{"formula": "cubic indium(III) oxide", "case": "hafnium–fluorine defect pair (Hf_In–F_i), charge +1, spin 1/2, on the In site with 6 O at a mean 2.19 Å, about C1 symmetry, nucleus: In with 6 O at 2.11 to 2.34 Å, 2.34 Å from the atom with the most spin", "xc": "hybrid DFT (HSE06)", "remark": "a lower, rearranged state exists; the isotropic part lacks core polarization", "¹¹⁵In isotropic hyperfine constant [MHz]": -36.9, "axial hyperfine parameter b for indium-115 (with A∥ = a + 2b) [MHz]": -1.29}
{"formula": "zinc-blende indium phosphide", "case": "vacancy–hydrogen defect pair (Vac_In–H_i), charge -1, spin 1/2, about Cs symmetry, nucleus: In with 4 P at 2.55 to 2.57 Å, 2.56 Å from the atom with the most spin", "xc": "r²SCAN on HSE06 geometries", "remark": "the isotropic part lacks core polarization; in a test radical the isotropic part was over 25% off the all-electron value", "¹¹⁵In isotropic hyperfine constant [MHz]": -88.4, "axial hyperfine parameter b for indium-115 (with A∥ = a + 2b) [MHz]": -1.57}